{"compound": "MgZn2Hg2Te5", "space_group": "Imm2", "method": "DFT-PBEsol", "electron effective mass m* [mₑ]": 0.04}
{"compound": "Na3CrH6", "space_group": "C2/m", "method": "DFT (LDA)", "electron effective mass m* [mₑ]": 0.91}